compound & symmetry & system & experiment & functional & remark & result \\
\hline
LaHBr$_{2}$ & No. 160 & - & - & r2SCAN+D3(BJ) & - & minimum optical phonon frequency ω$_{min}$ at the Γ point (imaginary modes negative) 95.47 cm^-1 \\
HfPtS$_{2}$ & No. 166 & - & - & r²SCAN & - & enthalpy of formation -1.01 eV atom⁻¹ \\
MoIn2SbO8 & Cmmm & - & - & SevenNet-0 (machine-learned potential) & not the ground state & minimum optical phonon frequency ω$_{min}$ at the Γ point (imaginary modes negative) 98.59 cm^-1 \\
Z-phase TaCrN & P4/nmm & +1% biaxial strain in the (100) plane, other dimensions held & - & GGA-PBEsol & - & DOS near E$_{F}$ (about ±0.2 eV) 0.347 states/eV per atom; energy difference ΔE with respect to the unstrained lattice 4.828 meV atom⁻¹; avg. in-plane stress (+ = tension) 6.923 GPa \\
Y$_{2}$AgSn & No. 123 & - & - & LDA (VWN) & - & DOS near E$_{F}$ (about ±0.2 eV) 0.984 states/eV per atom; Fermi velocity averaged over the Fermi surface 2.769 10⁵ m/s \\
BeIn$_{2}$SiN$_{4}$ & No. 121 & - & - & LMBJ & doubtful & orientationally averaged effective hole mass (harmonic average) 0.576 m₀ \\
delafossite PdCoO$_{2}$ & - & +1.5% uniaxial deformation along [0001] & - & r²SCAN & - & average volume per atom 10.3 Å³/atom \\
CaScCu$_{2}$Ga$_{2}$ & No. 164 & - & - & HSE12 & without LO-TO splitting & highest Γ-point phonon frequency 250 cm^-1 \\
Ti$_{2}$PtNiGe$_{2}$ & No. 160 & +2% strain along the [0001] axis, no transverse cell relaxation & - & SevenNet-l3i5 (machine-learned potential) & - & energy difference ΔE with respect to the unstrained lattice 4.630 meV atom⁻¹; uniaxial normal stress (compression negative) 4.462 GPa \\
TlCu3S2 & C2/m & - & - & PET-OMat-S (machine-learned potential) & - & average volume per atom 18.3 Å³/atom \\
OsHBr6 & C2/m & at 2 GPa & - & DFT-LDA & - & maximum site-projected spin moment 1.138 μB \\
YLaAl$_{2}$Si$_{2}$ & No. 164 & - & - & r²SCAN & doubtful & intraband plasma frequency ω$_{p}$ (E ∥ ab) 2.922 eV \\
corundum V$_{2}$O$_{3}$ & - & (11-20) in-plane biaxial strain of -2% & - & mBEEF & - & total magnetic moment per atom 0.80 μB per atom \\
Cs2PuCl6 & P-3m1 & +2.4% biaxial strain in the (11-20) plane & - & LDA+U & - & total magnetic moment per atom 0.44 μB per atom \\
Mo3Ni2 & C2/m & - & - & HSE & - & enthalpy of formation 0.10 eV atom⁻¹ \\
CaRh$_{2}$TlGe & No. 107 & P = 5 GPa & - & PBEsol+DMFT & - & maximum dynamically screened moment of a d shell in the paramagnetic state 0.025 μB; maximum equal-time d-shell moment 1.145 μB; mass enhancement m*/m 1.062 \\
ordered Ba$_{1.5}$Sr$_{0.5}$CuO$_{2}$Se & No. 107 & - & - & GGA-PBEsol & - & enthalpy of formation -1.85 eV atom⁻¹ \\
cubic ZrO$_{2}$ & - & - & ZrO2 (phase not stated): formation enthalpy -1086 kJ/mol (298 K) & RPA@r2SCAN & - & enthalpy of formation -3.65 eV atom⁻¹ \\
RbLiZrF$_{6}$ & No. 149 & - & - & r²SCAN & - & theoretical bandgap 7.84 eV \\
NiO & No. 166 & - & ordered moment 2 μB (rhombohedral, for Ni, neutron diffraction) & GGA-PBEsol & - & maximum site-projected spin moment 1.306 μB \\
Cu$_{2}$Au$_{2}$Ag & No. 15 & - & - & PET-OMat-S (machine-learned potential) & - & bulk modulus B$_{0}$ 126 GPa \\
Co$_{2}$RhNi$_{3}$Mg$_{6}$ & No. 71 & (001) in-plane biaxial strain of -1% & - & HSE & - & DOS near E$_{F}$ (about ±0.4 eV) 0.358 states/eV per atom; energy difference ΔE with respect to the unstrained lattice 1.724 meV atom⁻¹; avg. in-plane stress (+ = tension) -2.227 GPa \\
ordered Sn$_{0.375}$Si$_{0.625}$ & No. 160 & - & - & r²SCAN & - & volumetric mass density 4.094 g/cm³; ⟨d$_{NN}$⟩ 2.479 angstrom; a 4.115 angstrom; cell length c 41.20 angstrom; mean Sn-site bond distance (CN = 4) 2.645 angstrom \\
ordered Ti$_{2}$CGe$_{0.5}$Sn$_{0.5}$ & No. 187 & - & - & WC & - & DOS near E$_{F}$ (about ±0.2 eV) 0.420 states/eV per atom \\